Calculated properties

Q: What does PBEsol give for the (001) surface plane of Ge2Sn (C2/m, monoclinic) (10.8 Å film, hydrogen-capped)?
A: The distance between the slab's top and bottom atomic planes, not counting H is 10.34 Å and the d_min (non-H atoms only) is 2.452 Å.

Q: What does r2SCAN give for the (0001) surface of hexagonal diamond Sn (P63/mmc) (15.1 Å film, hydrogen-capped)?
A: The distance between the slab's top and bottom atomic planes, not counting H is 12.26 Å and the d_min (non-H atoms only) is 2.821 Å.